DFT results

the gas-phase dissociative ionization e⁻ + WCl4(NH2) → WCl3(NH2) + Cl⁺ + 2 e⁻ was studied in PBE0-D3(BJ)//ωB97X-D3(BJ) (remark: not checked against measurements), where its thermochemical threshold energy at 0 K equals 16.35 eV.
the gas-phase reaction Cu(dmp) → Cu + dmp (dmp: 3-dimethylaminopropyl) was studied in a collision-limit estimate on ωB97M-V//PBE0-D3(BJ) (remark: not checked against measurements), where its log10 of an upper bound on the high-pressure rate constant in s⁻¹ (200 °C) equals -9.8, its log10 of an upper bound on the high-pressure rate constant in s⁻¹ (300 °C) equals -5.1 and its log10 of an upper bound on the high-pressure rate constant in s⁻¹ (400 °C) equals -1.7.
gaseous Co(OMe)⁻ (quartet, anion of: methoxocobalt) was studied in r2SCAN-D4//ωB97X-D3(BJ) (remark: the doublet is spin-contaminated, so the true gap may differ much), where its electronic energy of the doublet relative to the quartet equals 0.48 eV.
one Mo atom filling a monovacancy 3.9 Å beneath the Pd(100) surface was studied in RPBE on rescaled rev-vdW-DF2 geometries (remark: the same calculation in rev-vdW-DF2 missed its lab check on pure metals), where its substitution energy (Mo taken from solid Mo, Pd returned to solid Pd) equals -1.16 eV.
Within r2SCAN meta-GGA, an O atom (bonded to 1 In, 1 Ga and 1 Zn at 1.80 to 2.12 Å) in amorphous mixed oxide of indium, gallium and zinc in the atomic proportions 1:4:1 (sample 1, generated by quenching, no defect introduced) (remark: such values missed their lab check; a learned potential made the glass) is found to have a quadrupole coupling C_Q of ¹⁷O of 4.00 MHz and a field-gradient asymmetry η of 0.58.
Within rev-vdW-DF2, C interstitial within a freestanding 1T-HfS2 monolayer (remark: a further charge may be stable) is found to have a most stable charge with Fermi level in mid gap of 0.00 e.
A Zn atom (bonded to 4 O; 2.85 Å from the defect) at an O vacancy (charge 0; the missing O was bonded to 3 In; nearest metals In at 1.5 Å, In at 2.1 Å, In at 2.5 Å, Zn at 2.8 Å and Zn at 3.3 Å) in amorphous mixed oxide of indium, gallium and zinc in the atomic proportions 4:2:3 was studied in LAK on r2SCAN geometries (remark: such values missed their lab check; a learned potential made the glass; the sign means little, as η is near 1), where its quadrupole coupling C_Q of ⁶⁷Zn equals -15.2 MHz.
the reaction Mo(CH2CHCH2)Cp(CO)2* → MoCp(CO)2* + CH2CHCH2* on Mo(321) was studied in harmonic transition-state theory on RPBE//rev-vdW-DF2 (remark: the barrier may be far too high, as the path may not begin at the reactant's lowest pose; no saddle was found on the path), where its log10 of the forward rate constant in s⁻¹ (200 °C) equals 9.7, its log10 of the forward rate constant in s⁻¹ (300 °C) equals 10.5, its log10 of the forward rate constant in s⁻¹ (400 °C) equals 11.0, its log10 of the backward rate constant in s⁻¹ (300 °C, per site at unit coverages) equals -4.8 and its log10 of the reaction probability per collision from the gas (300 °C) equals 0.0.
A Ga atom (bonded to 4 O; 3.57 Å from the defect) at interstitial H (charge -1; as a hydroxyl; nearest metals Ga at 2.5 Å, Ga at 2.6 Å, Zn at 2.6 Å, In at 2.8 Å and Ga at 2.8 Å) in amorphous mixed oxide of indium, gallium and zinc in the atomic proportions 1:2:1 was studied in r2SCAN meta-GGA (remark: not checked against measurements; a learned potential made the glass; it may ionize in a larger cell; metals trap two of the electrons, and in HSE06 such forms are almost never as stable as charge +1; without the cell's charged background, about 0.2 eV higher per unit of positive charge; with the core hole its sign may differ), where its initial-state Ga 1s binding-energy shift (relative to its element's mean in the defect-free film) equals -0.31 eV and its initial-state Ga 1s binding-energy shift (relative to the same atom without the defect) equals -0.08 eV.
Within transition-state theory on rev-vdW-DF2//r2SCAN+rVV10, the reaction Ru(EtCp)2 → C14H17Ru* + H* (by C-H scission, on the surface's metal atoms; Ru(EtCp)2 = bis(ethylcyclopentadienyl)ruthenium) at a full inhibitor layer of bis(dimethylamino)dimethylsilane (bound by SiMe2(NMe2)2 → SiC4H12N* + C2H6N*; 1.1 per nm²), less one molecule per cell, on bare TiN(100) (1.78 nm² cell, gas at 10 Pa) (remark: not checked against measurements; from a constrained structure, not a true saddle; with estimated vibrations) is found to have a Arrhenius activation energy of the reaction from the adsorbed state (250 °C) of 1.14 eV, a log10 of the rate constant of the reaction from the adsorbed state in s⁻¹ (250 °C) of 2.5, a log10 of the reverse rate constant in s⁻¹ (250 °C) of 0.5 and a log10 of the reaction probability per collision (250 °C) of -7.7.
The band of the symmetric N-H stretch of weakly hydrogen-bonded NH2 bonded to Al (6 modes per cell) at the reacting site before the step N-H* + MoO2Cl2 → N-MoO2Cl* + HCl on AlN(10-10) slab with a single H adsorbed on every top-layer N and a single NH2 on every top-layer Al (0.9 nm² per periodic cell) was studied in r2SCAN+rVV10, where its harmonic wavenumber of the band's lowest mode equals 3444 cm-1 and its harmonic wavenumber of the band's highest mode equals 3458 cm-1.
Within DD-PBE0, N on O's site in amorphous InGaZnO4 (cooled at 270 K/ps) (at an O site originally bonded to Ga at 1.82 Å, In at 2.13 Å, In at 2.18 Å, Fermi level at the conduction band minimum, against ½N2 and ½O2) (remark: a learned potential made the glass; not checked against measurements, and a related check on crystals missed; a single hole may be bound too weakly; one site in one model) is found to have a formation energy (charge 0) of 4.51 eV.
a peroxy linkage formed by self-trapped holes (charge state +2) in an amorphous oxide of In and Ga in the atomic ratio 2:1 (located within a few Å of an O atom contributing to the VBM, whose bonds to In were originally 2.06, 2.10 and 2.28 Å long) was studied in DD-PBE0 (remark: a learned potential made the glass; not checked against measurements, and a related check on crystals missed; a single hole may be bound too weakly; one site in one model), where its effective correlation energy U equals -0.47 eV.
Within PBEsol on HSE06 geometries, interstitial Tc (Tc_i) in diamond cubic Si (charge -1, spin 1, about Td symmetry, nucleus: Tc with 10 Si at 2.44 to 2.72 Å, part of the defect and with the most spin) (remark: sensitive to the k-mesh) is found to have a net spin on the atom (in its Voronoi cell) of 0.475 electrons.
Within r2SCAN meta-GGA, a Mo interstitial (Mo_i) in Al8Mo3 (No. 12) (unit cell angle β = 101°) (remark: this method missed its lab check on diffusion in compounds; its lowest form is Mo on Al's site plus Al interstitial; a lower path may exist) is found to have a migration barrier (along a) of 0.96 eV, an activation energy of diffusion, formation plus migration (along a, stoichiometric crystal at 300 °C) of 6.62 eV, a saddle-point energy relative to the unreconstructed defect (along a) of 0.67 eV, a migration barrier (along b) of 0.83 eV, an activation energy of diffusion, formation plus migration (along b, stoichiometric crystal at 300 °C) of 6.50 eV and a saddle-point energy relative to the unreconstructed defect (along b) of 0.54 eV.
Within r2SCAN meta-GGA, an O vacancy holding one H (charge 0; as H on metal; the missing O was bonded to 4 Zn; nearest metals Zn at 1.5 Å, Zn at 2.3 Å, Zn at 2.9 Å, Zn at 3.1 Å and Zn at 3.2 Å) in amorphous mixed oxide of indium, gallium and zinc in the atomic proportions 1:1:4 (remark: not checked against measurements; a learned potential made the glass; it may ionize in a larger cell; this form is never the stable one in HSE06) is found to have a standard deviation of the whole ESR pattern from In, Ga and H hyperfine splittings of 8.3 mT, a standard deviation of the whole ESR pattern from In, Ga and H hyperfine splittings (without the nucleus that adds most) of 7.2 mT and a participation ratio of the spin (as a share of a cell of about 160 atoms) of 0.053.
ZrCl4 adsorbed on bare CoSi2(111), ending in a Si-Co-Si trilayer (coverage 0.91 per nm², intact) was studied in r2SCAN+rVV10 (remark: at best metastable, as a reacted form is lower in r2SCAN+rVV10), where its shortest bond from adsorbate Zr to surface Si equals 3.01 Å, its shortest bond from adsorbate Zr to surface Co equals 2.63 Å, its shortest bond from adsorbate Cl to surface Si equals 2.31 Å and its largest change in Zr-Cl bond length on adsorption equals 0.240 Å.
Within r2SCAN ΔSCF on r2SCAN+rVV10 geometries, a surface Al atom (bonded to 3 O, and to F of the adsorbate; 0.5 Å above the adsorbate-free surface's top heavy atom; one of 2 alike) beside reacted WF6 (split into F4W (on Al and O) and 2 × F (on Al)) on clean α-Al2O3(0001) slab (surface coverage 0.73 nm⁻²) (remark: its lab check passed, but had no case like this; other products may be lower) is found to have a core-level Al 2p3/2 binding-energy shift (relative to the substrate's own line) of -0.20 eV, an initial-state part of the Al 2p3/2 shift (relative to the substrate's own line) of -0.77 eV and a final-state (screening) part of the Al 2p3/2 shift (relative to the substrate's own line) of 0.57 eV.
Within RPBE//r2SCAN+rVV10, the etch step *WO2 + *Cl → WO2Cl(g) (the W is an adatom, and takes Cl from the terrace) on Cl-covered W(110) (0.9 Cl atoms per nm² on the terrace) (1.13 nm² slab cell) (remark: not checked against measurements; the open-shell product is less sure) is found to have a reaction energy (to the separated products) of 4.28 eV, a desorption energy of the gaseous product of 3.53 eV and a desorption energy of the gaseous product (from its lowest adsorbed form found) of 3.89 eV.
Within r2SCAN meta-GGA, an O atom (bonded to 1 In and 3 Zn at 1.91 to 2.15 Å) in amorphous indium-zinc oxide (1:3 In:Zn) (sample 2, generated by quenching, no defect introduced) (remark: such values missed their lab check; a learned potential made the glass; the sign means little, as η is near 1) is found to have a quadrupole coupling C_Q of ¹⁷O of -1.58 MHz and a field-gradient asymmetry η of 0.90.
TiO2 in the rutile structure with Ti partially replaced by B and Ta (1 and 1, respectively, in 8 formula units) (space group P1, fully optimized lattice, most stable atomic arrangement found) was studied in r2SCAN+rVV10 (remark: not checked against measurements), where its share of O in the valence band edge equals 0.97, its share of Ti in the conduction band edge equals 0.90 and its share of O in the conduction band edge equals 0.06.
Within DFT (PBEsol), La,F-codoped polar orthorhombic HfO2 (Pca2₁) with La on 3.12% of cation sites and F on 1.56% of anion sites (cell relaxed to zero stress, single Hf31LaO63F SQS, all units switched together via the tetragonal structure) (remark: not checked against measurements; the tetragonal structure is distorted) is found to have a switching barrier of 81.5 meV per formula unit, an energy of the reversed state relative to the start, with the dopants left in place of 7.9 meV per formula unit and a spontaneous polarization (half the charge switched along c) of 52.5 μC/cm².
Within r2SCAN+rVV10, monoclinic (P21/c) ZrO2 with La on 12.5% of the cation sites and Nb on 12.5% of the cation sites (stress-free, one quasi-random Zr24La4Nb4O64 cell) is found to have a density of 5.995 g/cm³ and an effective polar phonon frequency of 313 cm-1.
Within HSE06 on r2SCAN+rVV10 geometries, a periodic stack of TiO2 and GeO2 (100) layers sharing one rutile lattice (5:1 cation layers per repeat, no external stress) (remark: not checked against measurements) is found to have an energy relative to 0.833 rutile TiO2 + 0.167 rutile GeO2 of 10.4 meV per formula unit.